{"compound": "As1 Bi2 S2", "space_group": "C2/m", "method": "TM", "mean atomic volume [Å^3/atom]": 25}
{"compound": "ordered Cd0.2Hg0.8Se", "space_group": "Imm2", "method": "PET-OMat-S (machine-learned potential)", "polycrystalline shear modulus in the Voigt-Reuss-Hill approximation [GPa]": 14.44, "Hill Young's modulus EH [GPa]": 38.78, "Poisson's ratio (Voigt–Reuss–Hill average)": 0.343, "longitudinal acoustic velocity (polycrystalline average) [km/s]": 2.917, "transverse acoustic velocity vT in polycrystalline form [km/s]": 1.426, "Debye characteristic temperature from elastic data [K]": 152.4}
{"compound": "Au1 Cu5", "space_group": "C2/m", "method": "HSE06 hybrid DFT", "E_f [eV atom⁻¹]": 0.0}
{"compound": "Au3 Se4 V1", "space_group": "P-43m", "system": "(110) biaxial strain, ε = +1.5%", "method": "HSE06 hybrid DFT", "theoretical density [g/cm³]": 7.040, "average nearest-neighbour interatomic distance [angstrom]": 2.452, "shortest Se nearest-neighbour distance [angstrom]": 2.382, "longest Se–X distance (X = first-shell neighbor) [angstrom]": 2.572, "relative change in the (110) interplanar spacing [%]": -1.306}
{"compound": "ordered In0.75Ga0.25N", "space_group": "I-42m", "system": "(001) biaxial strain, ε∥ = +3%, ε⊥ = 0", "method": "DFT-LDA", "calculated band gap [eV]": 0.0}
{"compound": "ordered GaAs0.5Sb0.5", "space_group": "Cm", "system": "-3% strain applied along the [100] axis", "method": "HSE06 hybrid DFT", "calculated lowest direct band-gap energy E_dir [eV]": 0.810, "lab value": "unstrained GaAs0.5Sb0.5 (alloy, F-43m): band gap 0.81 eV"}
{"compound": "Nb2 V1", "space_group": "I4/mmm", "method": "PET-OMat-S (machine-learned potential)", "E_f [eV atom⁻¹]": 0.1}
{"compound": "Hf6 Mo1 Si4 V1", "space_group": "C2/m", "method": "MACE-MPA-0 (machine-learned potential)", "remark": "doubtful: it relaxed to a cell whose proportions differ from the given one's by over 8%", "E_f [eV atom⁻¹]": -0.5}
{"compound": "Al2 In3 P2 Sb3", "space_group": "R3m", "system": "(0001) biaxial strain, ε∥ = +3%, ε⊥ = 0", "method": "r²SCAN+D3(BJ)-ATM+SOC", "calculated band gap [eV]": 0.0}
{"compound": "Cu2In2Te3S", "space_group": "C2", "method": "DFT (PBEsol)", "mean atomic volume [Å^3/atom]": 27}
{"compound": "NaCaCO3F", "space_group": "P-6m2", "method": "evGW0@r²SCAN", "calculated lowest direct band-gap energy E_dir [eV]": 7.150}
{"compound": "Pt1 Ti1 Zn1", "space_group": "Cmcm", "method": "r2SCAN meta-GGA", "ρ(300 K) [μΩ-cm]": 54}